Computed values

Within PBE, Ni8Zn2Al3Si3 (R3) is found to have a D_calc of 6.64 g/cm^3, a ΔE vs. competing phases of 4 meV atom⁻¹, a cohesive energy per atom of 4.54 eV/atom and a Fermi-level density of states of 0.16 per eV per atom.
Ba2CdSb2 (No. 72) was studied in r2SCAN+rVV10, where its net magnetization equals 0.00 μB per atom.
Within PBE, Hf2NbTe2 (I4/mmm) is found to have a heat of formation of -0.58 eV/atom.
Within r²SCAN, SrEuNBr (No. 186) is found to have a heat of formation of -1.54 eV/atom.